Computed values

ωB97X-D3(BJ) gives gaseous SiHMe2Cl⁺ (doublet, cation of: chlorodimethylsilane) a Hirshfeld spin population on the lone H on the central Si of 0.03, a lowest Hirshfeld spin population on one methyl ligand of 0.05, a highest Hirshfeld spin population on one methyl ligand of 0.64 and a Hirshfeld spin population on the Cl atom of 0.10.